DFT results

HSE06 gives a Ge atom occupying a vanadium lattice site (12-fold site) in tetragonal V$_3$B$_2$ in P4/mbm (1/18 substitution) a density of states within about 0.4 eV of the Fermi energy of 0.267 states/eV per atom.
HSE06 predicts that S substituting for O in BaWO4 in C2/c (1 in 16) has a length of lattice vector a of 5.719 angstrom, a c-axis length of 13.08 angstrom, a mean distance between the dopant and the closest atom of 2.191 angstrom and a relative change in mean atomic volume of 4.939 %.
PBEsol gives a neutral H interstitial in YPd3Se4 in Pm-3n (32-atom cell, from the pure elements) a defect formation enthalpy ΔH$_f$ of 1.29 eV.
PBEsol gives tetragonal InSn in I4$_1$/amd an E$_{form}$ of -0.01 eV/atom.